| crystal | space group | functional | elastic shear modulus [GPa] | Young's modulus E [GPa] | ν | theoretical density [g cm⁻³] | bulk modulus of elasticity [GPa] | elastic anisotropy index Aᵁ |
|---|---|---|---|---|---|---|---|---|
| Zn2Pt6B | Fm-3m | DFT (r2SCAN) | 55.0 | 152 | 0.39 | 16.9 | 224 | 0.00 |
| SnGaNi6 | P-6m2 | DFT (r2SCAN) | 78.6 | 207 | 0.32 | 9.47 | 190 | 0.17 |
| Al3Ni4V | P4/mmm | DFT (r2SCAN) | 78.0 | 205 | 0.31 | 6.41 | 181 | 1.9 |
| BiIn3Mg12 | P4/mmm | DFT (r2SCAN) | 21.4 | 55.2 | 0.29 | 3.88 | 44.4 | 0.04 |